Formula; Symmetry; Functional; Remark; E − E(Ibam) [meV atom⁻¹]
tetragonal silicon disulfide; -; DFT-r2SCAN; doubtful: it includes the strain energy of another functional's geometry; 13.65
SiSe2; P-3m1; PET-OMat-S (machine-learned potential); doubtful: it includes the strain energy of another functional's geometry; 123.2